DFT results

We ran vdW-DF3-opt2 on neutral carbon at an interstitial site (C_i) in Al3Cu2Ru in P4/mmm, No. 123 (24-atom cell) and found that its density of electronic states g(E) within roughly 0.4 eV on either side of the Fermi level is 0.236 states/eV per atom.
We ran LDA on neutral antisite silver on the yttrium sublattice (Ag_Y) in ZnCuAgY3Mg3 in P-6, No. 174 (27-atom cell) and found that its density of electronic states g(E) within roughly 0.4 eV on either side of the Fermi level is 0.777 states/eV per atom.